Ga2MgN4Si [I-42m], Ga vacancy defect by DFT-HSE06 => transition level above valence band (-2/-3) 2.70 eV, transition level below conduction band (-2/-3) 1.49 eV
hexagonal gallium nitride, H interstitial next to Ge at the Ga position by DFT-HSE06 => transition level above valence band (+2/0) 2.25 eV, transition level below conduction band (+2/0) 0.94 eV
beta-aluminum titanate [Cmcm], Nb at the Ti position by DD-RSH-CAM (remark: further charges may be stable) => transition level above valence band (+1/0) 4.69 eV, transition level below conduction band (+1/0) 1.90 eV
Sn3GeO8 [Immm], Sb on Sn's site, site 2a at 0 0 0 by r2SCAN with HSE06 band edges => transition level above valence band (+1/0) 2.85 eV, transition level below conduction band (+1/0) 0.02 eV
Ba2BiInSe5 [Cmc2_1], F at the Se position, on the 4a site, fractional coordinates 0, 0.5, 0.91 by r2SCAN+rVV10 with HSE06 band edges => transition level above valence band (+1/-1) 1.48 eV, transition level below conduction band (+1/-1) 0.30 eV
δ′-strontium metasilicate, Al at the Si position, site multiplicity 4, Wyckoff letter e, coordinates 0.16 0.09 0.41 by r2SCAN with HSE06 band edges => transition level above valence band (+1/0) 1.01 eV, transition level below conduction band (+1/0) 5.50 eV, transition level above valence band (0/-1) 1.26 eV, transition level below conduction band (0/-1) 5.25 eV
cubic double perovskite barium magnesium tungstate, Nb at the W position by r2SCAN with HSE06 band edges (remark: further charges may be stable) => transition level above valence band (0/-1) 0.97 eV, transition level below conduction band (0/-1) 3.35 eV
bromellite (beryllium oxide), O vacancy defect next to an O vacancy defect by PBE0 (remark: v_O–v_O(+4) may not be converged) => transition level above valence band (+4/+2) 3.20 eV